Calculated properties

| compound | method | elastic stiffness coefficient c33 [GPa] | elastic stiffness coefficient c44 [GPa] | elastic stiffness coefficient c66 [GPa] | measured |
|---|---|---|---|---|---|
| Mn3Al2Si3O12 garnet | LDA | 307 | 84.7 | 84.7 | C44 = 95.2 GPa (spessartite, garnet, single crystal, 298 K, 95 mol% spessartite) |